{"compound": "Si(100)-(2×1):H with H–Si–Si–H dimers", "system": "surface Si atom (bonded to H and 2 Si, and to Cl of the adsorbate; level with the adsorbate-free surface's top heavy atom; one of 2 alike) beside reacted Cl2 (split into 2 × Cl (on Si)), coverage 0.85 per nm²", "method": "r2SCAN+rVV10", "remark": "other products may be lower", "Si-H bond distance [Å]": 1.48, "d_Si-Si [Å]": 2.34, "length of the Si-Cl bond to the adsorbed species [Å]": 2.08}
{"compound": "α-cristobalite SiO2(101) with 4.9 single silanols per nm²", "system": "Si atom (in C4H13N2Si; bonded to H and 2 N, and to O of the surface) of the adsorbed product of the step O-H* + SiH(NMe2)3 → O-SiH(NMe2)2* + HNMe2, coverage 0.61 per nm²", "method": "r2SCAN+rVV10", "remark": "the product may have lower forms", "Si-H bond distance [Å]": 1.48, "smallest bonded Si–N distance [Å]": 1.69, "largest bonded Si–N distance [Å]": 1.76, "adsorbate–substrate bond distance d(Si–O) [Å]": 1.62, "Δz above the uppermost heavy atom of the adsorbate-free surface [Å]": 1.6}
{"compound": "clean α-Al2O3(0001) slab", "system": "Si atom (bonded to H and 3 N) of intact adsorbed SiH(NMe2)3, coverage 0.73 per nm²", "method": "r2SCAN+rVV10", "Si-H bond distance [Å]": 1.49, "smallest bonded Si–N distance [Å]": 1.70, "largest bonded Si–N distance [Å]": 1.85, "Δz above the uppermost heavy atom of the adsorbate-free surface [Å]": 2.9}
{"compound": "clean (010) face of orthorhombic NiSi (Pnma, shortest axis b)", "system": "surface Si atom (bonded to H, 4 Ni and Si; 0.2 Å above the adsorbate-free surface's top heavy atom) beside reacted EtSH (split into C2H5S (on Si) and H (on Si)), coverage 0.89 per nm²", "method": "r2SCAN+rVV10", "remark": "the thin slab distorts; the surface is metastable, as it has a lower form; other products may be lower", "Si-H bond distance [Å]": 1.50, "smallest bonded Si–Ni distance [Å]": 2.28, "largest bonded Si–Ni distance [Å]": 2.38, "d_Si-Si [Å]": 2.56}
{"compound": "buckled-dimer Si0.5Ge0.5(100)p(2×2) surface without adsorbates", "system": "Si atom (in Cl2HSi; bonded to H and 2 Cl, and to Ge of the surface) of reacted SiHCl3 (split into Cl2HSi (on Ge) and Cl (on Si)), coverage 0.82 per nm²", "method": "r2SCAN+rVV10", "remark": "one random arrangement of the alloy; other products may be lower", "Si-H bond distance [Å]": 1.48, "Si-Cl bond distance [Å]": 2.06, "adsorbate–substrate bond distance d(Si–Ge) [Å]": 2.36, "Δz above the uppermost heavy atom of the adsorbate-free surface [Å]": 1.7}
{"compound": "(2×2)-O_fcc/Ir(111) at θ_O = 0.25", "system": "Si atom (bonded to 2 H, and to O and Ir of the surface) of intact adsorbed SiH2, coverage 0.98 per nm²", "method": "r2SCAN+rVV10", "remark": "at best metastable, as a reacted form is lower; a bond of the surface opens", "Si-H bond distance [Å]": 1.49, "adsorbate–substrate bond distance d(Si–O) [Å]": 1.70, "adsorbate–substrate bond distance d(Si–Ir) [Å]": 2.35, "Δz above the uppermost heavy atom of the adsorbate-free surface [Å]": 1.0}
{"compound": "β-Si3N4(0001) with 6.0 NH2 and 6.0 NH per nm²", "system": "Si atom (in ClHSi; bonded to H and Cl, and to 2 N of the surface) of the adsorbed product of the step N-H* + N-SiHCl2* → (N)2SiHCl* + HCl (earlier: SiHCl3 binds at N-H and loses Cl as HCl), coverage 0.67 per nm²", "method": "r2SCAN+rVV10", "remark": "the product may have lower forms", "Si-H bond distance [Å]": 1.46, "Si-Cl bond distance [Å]": 2.11, "distance from Si to the nearest surface N atom [Å]": 1.72, "largest Si(adsorbate)–N(surface) bond distance [Å]": 1.74, "Δz above the uppermost heavy atom of the adsorbate-free surface [Å]": 0.0}
{"compound": "CoSi2(111) without adsorbates, its outer trilayer consisting of one Co plane between two Si planes", "system": "Si atom (bonded to 2 H and 2 I) of intact adsorbed SiH2I2, coverage 0.91 per nm²", "method": "r2SCAN+rVV10", "remark": "at best metastable, as a reacted form is lower", "Si-H bond distance [Å]": 1.48, "smallest bonded Si–I distance [Å]": 2.42, "largest bonded Si–I distance [Å]": 2.53, "Δz above the uppermost heavy atom of the adsorbate-free surface [Å]": 3.3}